DFT results

KLiTiF6 (P4/nmm), no spin
functional: r2SCAN+U
calculated energy band gap: 5.30 eV

SiNBr (Pca21)
functional: r2SCAN+D4
formation enthalpy: -1.15 eV/atom